Calculated properties

PET-OMat-S+D3(BJ) (machine-learned potential) run on rhombohedral Hf3S5Se (R3, rhombohedral) finished: C44 = 10.84 GPa, ν_VRH = 0.223
PBE+D3(BJ) run on HfSSe (P-3m1), sheet, 4 layers finished: ⟨d_NN⟩ = 2.580 Å, out-of-plane distance between the outermost atoms = 20.80 Å, average interlayer spacing = 5.894 Å